Simulation summary

With r²SCAN+rVV10, we obtain for monoclinic P21/c HfO2 with 6.25% cation-site Sc doping and 1.56% of O sites vacant for charge compensation (on a (111) polar-phase template at 0% epitaxial strain, in its own energetically favored orientation, one Hf30Sc2O63 quasirandom configuration) (remark: the monoclinic phase is strongly distorted) a mean Born effective charge of Sc of 3.92 e, a mean Born effective charge of Hf of 5.17 e and a mean Born effective charge of O of -2.58 e.

With r²SCAN+rVV10, we obtain for monoclinic P21/c Hf0.5Zr0.5O2 with 6.25% cation-site Sc doping and 1.56% of O sites vacant for charge compensation (on a (111) polar-phase template at -2% epitaxial strain, in its own energetically favored orientation, one Hf15Zr15Sc2O63 quasirandom configuration) (remark: the monoclinic phase is strongly distorted) a mean Born effective charge of Sc of 3.91 e, a mean Born effective charge of Hf of 5.17 e, a mean Born effective charge of Zr of 5.27 e and a mean Born effective charge of O of -2.61 e.

Calculations on Sc,P-codoped polar orthorhombic HfO2 (Pca2₁) with 9.38% Sc and 9.38% P on the cation sites (zero pressure, one Hf26Sc3P3O64 SQS) with r²SCAN+rVV10 yield a mean Born effective charge of Sc of 3.95 e, a mean Born effective charge of Hf of 5.14 e, a mean Born effective charge of P of 4.09 e and a mean Born effective charge of O of -2.47 e.

With r²SCAN+rVV10, we obtain for Pca2₁ ZrO2 with 6.25% Sc on cation sites, compensated by vacancies on 1.56% of O sites ((001) film, in-plane biaxial strain +3%, a single quasi-random Zr30Sc2O63 configuration) a mean Born effective charge of Sc of 3.94 e, a mean Born effective charge of Zr of 5.34 e and a mean Born effective charge of O of -2.67 e.